{"compound": "La₂CuScS₅ (lanthanum copper scandium sulfide)", "space_group": "Cmc2₁, #36", "system": "no spin", "method": "DFT-PBE", "theoretical energy gap [eV]": 0.33}
{"compound": "KLa₂NbO₆ (potassium lanthanum niobium oxide)", "space_group": "C2/m, #12", "method": "DFT-HSE06", "theoretical energy gap [eV]": 5.27}
{"compound": "Mg(SO₃F)₂·2H₂O", "space_group": "P2₁/c, #14", "method": "r²SCAN+rVV10", "theoretical energy gap [eV]": 6.39}
{"compound": "NaB₂CN", "space_group": "Pmma, #51", "method": "DFT-HSE06", "theoretical energy gap [eV]": 2.39}
{"compound": "Li₃PS₄", "space_group": "Pmc2₁, #26", "method": "DD-r²SCANH", "theoretical energy gap [eV]": 4.96}
{"compound": "TlCaHfF₇ (thallium calcium hafnium fluoride)", "space_group": "Cmcm, #63", "method": "DFT-HSE06", "theoretical energy gap [eV]": 6.80}
{"compound": "Gd₂Co₃Ru₃B₄ (gadolinium cobalt ruthenium boride)", "space_group": "P6/mmm, #191", "method": "DFT-r2SCAN", "theoretical energy gap [eV]": 0.00}
{"compound": "AgHg2Xe2I5", "space_group": "P1", "method": "DFT-HSE06", "theoretical energy gap [eV]": 2.38}